[G0W0@ωB97X-D3(BJ)//ωB97X-D3(BJ)] gaseous IrBr(CO)3, name: bromotricarbonyliridium (remark: not checked against measurements): ionization energy of occupied level 13, counted from the highest, degenerate levels grouped = 19.7 eV, ionization energy of occupied level 14, counted from the highest, degenerate levels grouped = 20.0 eV, ionization energy of occupied level 15, counted from the highest, degenerate levels grouped = 20.6 eV, ionization energy of occupied level 16, counted from the highest, degenerate levels grouped = 23.1 eV, ionization energy of occupied level 17, counted from the highest, degenerate levels grouped = 35.3 eV, ionization energy of occupied level 18, counted from the highest, degenerate levels grouped = 36.2 eV
[G0W0@ωB97X-D3(BJ)//ωB97X-D3(BJ)] gaseous Ir(CO)2(NO), name: dicarbonyl(nitrosyl)iridium (remark: not checked against measurements): ionization energy of occupied level 13, counted from the highest, degenerate levels grouped = 36.7 eV
[G0W0@ωB97X-D3(BJ)//ωB97X-D3(BJ)] gaseous SnH2(OMe), name: dihydrido(methoxo)tin (remark: not checked against measurements): ionization energy of occupied level 13, counted from the highest, degenerate levels grouped = 30.1 eV
[G0W0@ωB97X-D3(BJ)//ωB97X-D3(BJ)] gaseous RuF6, name: ruthenium hexafluoride (remark: not checked against measurements): ionization energy of occupied level 13, counted from the highest, degenerate levels grouped = 20.4 eV, ionization energy of occupied level 14, counted from the highest, degenerate levels grouped = 36.5 eV, ionization energy of occupied level 15, counted from the highest, degenerate levels grouped = 37.3 eV, ionization energy of occupied level 16, counted from the highest, degenerate levels grouped = 38.0 eV
[G0W0@ωB97X-D3(BJ)//ωB97X-D3(BJ)] gaseous AlMe(O2CH), name: (formato)(methyl)aluminium (remark: not checked against measurements): ionization energy of occupied level 13, counted from the highest, degenerate levels grouped = 31.4 eV, ionization energy of occupied level 14, counted from the highest, degenerate levels grouped = 34.7 eV
[G0W0@ωB97X-D3(BJ)//ωB97X-D3(BJ)] gaseous TeOF, name: fluorooxotellurium (remark: not checked against measurements): ionization energy of occupied level 13, counted from the highest, degenerate levels grouped = 29.7 eV, ionization energy of occupied level 14, counted from the highest, degenerate levels grouped = 36.4 eV
[G0W0@ωB97X-D3(BJ)//ωB97X-D3(BJ)] gaseous V(OMe)3, name: trimethoxovanadium (remark: not checked against measurements): ionization energy of occupied level 13, counted from the highest, degenerate levels grouped = 15.4 eV, ionization energy of occupied level 14, counted from the highest, degenerate levels grouped = 15.5 eV, ionization energy of occupied level 15, counted from the highest, degenerate levels grouped = 15.9 eV, ionization energy of occupied level 16, counted from the highest, degenerate levels grouped = 21.7 eV, ionization energy of occupied level 17, counted from the highest, degenerate levels grouped = 22.1 eV, ionization energy of occupied level 18, counted from the highest, degenerate levels grouped = 29.9 eV
[G0W0@ωB97X-D3(BJ)//ωB97X-D3(BJ)] gaseous Cu(acac)(NH3), name: (acetylacetonato)(ammine)copper (remark: not checked against measurements): ionization energy of occupied level 13, counted from the highest, degenerate levels grouped = 13.8 eV, ionization energy of occupied level 14, counted from the highest, degenerate levels grouped = 14.5 eV, ionization energy of occupied level 15, counted from the highest, degenerate levels grouped = 15.3 eV, ionization energy of occupied level 16, counted from the highest, degenerate levels grouped = 15.5 eV, ionization energy of occupied level 17, counted from the highest, degenerate levels grouped = 16.7 eV, ionization energy of occupied level 18, counted from the highest, degenerate levels grouped = 18.1 eV
[G0W0@ωB97X-D3(BJ)//ωB97X-D3(BJ)] gaseous LaCp2Br, name: bromobis(cyclopentadienyl)lanthanum (remark: not checked against measurements): ionization energy of occupied level 13, counted from the highest, degenerate levels grouped = 22.1 eV, ionization energy of occupied level 14, counted from the highest, degenerate levels grouped = 22.5 eV, ionization energy of occupied level 15, counted from the highest, degenerate levels grouped = 24.5 eV, ionization energy of occupied level 16, counted from the highest, degenerate levels grouped = 25.5 eV, ionization energy of occupied level 17, counted from the highest, degenerate levels grouped = 27.4 eV
[G0W0@ωB97X-D3(BJ)//ωB97X-D3(BJ)] gaseous Si(nPr)(OMe)2, name: dimethoxo(propyl)silicon (remark: not checked against measurements): ionization energy of occupied level 13, counted from the highest, degenerate levels grouped = 14.7 eV, ionization energy of occupied level 14, counted from the highest, degenerate levels grouped = 15.1 eV, ionization energy of occupied level 15, counted from the highest, degenerate levels grouped = 15.4 eV, ionization energy of occupied level 16, counted from the highest, degenerate levels grouped = 15.8 eV, ionization energy of occupied level 17, counted from the highest, degenerate levels grouped = 16.4 eV, ionization energy of occupied level 18, counted from the highest, degenerate levels grouped = 17.6 eV
[G0W0@ωB97X-D3(BJ)//ωB97X-D3(BJ)] gaseous AlMe(NiPr2), name: (diisopropylamido)(methyl)aluminium (remark: not checked against measurements): ionization energy of occupied level 13, counted from the highest, degenerate levels grouped = 14.1 eV, ionization energy of occupied level 14, counted from the highest, degenerate levels grouped = 14.6 eV, ionization energy of occupied level 15, counted from the highest, degenerate levels grouped = 14.9 eV, ionization energy of occupied level 16, counted from the highest, degenerate levels grouped = 15.5 eV, ionization energy of occupied level 17, counted from the highest, degenerate levels grouped = 16.4 eV, ionization energy of occupied level 18, counted from the highest, degenerate levels grouped = 18.1 eV
[G0W0@ωB97X-D3(BJ)//ωB97X-D3(BJ)] gaseous Pd(allyl)2, name: bis(allyl)palladium (remark: not checked against measurements): ionization energy of occupied level 13, counted from the highest, degenerate levels grouped = 16.4 eV, ionization energy of occupied level 14, counted from the highest, degenerate levels grouped = 18.5 eV, ionization energy of occupied level 15, counted from the highest, degenerate levels grouped = 21.6 eV, ionization energy of occupied level 16, counted from the highest, degenerate levels grouped = 25.1 eV
[G0W0@ωB97X-D3(BJ)//ωB97X-D3(BJ)] gaseous Si(nPr)(OMe)3, name: trimethoxy(propyl)silane: ionization energy of occupied level 13, counted from the highest, degenerate levels grouped = 15.5 eV, ionization energy of occupied level 14, counted from the highest, degenerate levels grouped = 15.8 eV, ionization energy of occupied level 15, counted from the highest, degenerate levels grouped = 15.9 eV, ionization energy of occupied level 16, counted from the highest, degenerate levels grouped = 16.5 eV, ionization energy of occupied level 17, counted from the highest, degenerate levels grouped = 16.5 eV, ionization energy of occupied level 18, counted from the highest, degenerate levels grouped = 17.8 eV
[G0W0@ωB97X-D3(BJ)//ωB97X-D3(BJ)] gaseous MoMeF5, name: pentafluoro(methyl)molybdenum (remark: not checked against measurements): ionization energy of occupied level 13, counted from the highest, degenerate levels grouped = 23.6 eV, ionization energy of occupied level 14, counted from the highest, degenerate levels grouped = 36.4 eV, ionization energy of occupied level 15, counted from the highest, degenerate levels grouped = 37.2 eV
[G0W0@ωB97X-D3(BJ)//ωB97X-D3(BJ)] gaseous Ga(allyl)2, name: bis(allyl)gallium (remark: not checked against measurements): ionization energy of occupied level 13, counted from the highest, degenerate levels grouped = 14.6 eV, ionization energy of occupied level 14, counted from the highest, degenerate levels grouped = 15.9 eV, ionization energy of occupied level 15, counted from the highest, degenerate levels grouped = 18.4 eV, ionization energy of occupied level 16, counted from the highest, degenerate levels grouped = 21.6 eV, ionization energy of occupied level 17, counted from the highest, degenerate levels grouped = 24.8 eV, ionization energy of occupied level 18, counted from the highest, degenerate levels grouped = 25.3 eV
[G0W0@ωB97X-D3(BJ)//ωB97X-D3(BJ)] gaseous BCl2(Me-amd), name: dichloro(N,N'-dimethylacetamidinato)borane: ionization energy of occupied level 13, counted from the highest, degenerate levels grouped = 16.5 eV, ionization energy of occupied level 14, counted from the highest, degenerate levels grouped = 17.5 eV, ionization energy of occupied level 15, counted from the highest, degenerate levels grouped = 17.7 eV, ionization energy of occupied level 16, counted from the highest, degenerate levels grouped = 19.0 eV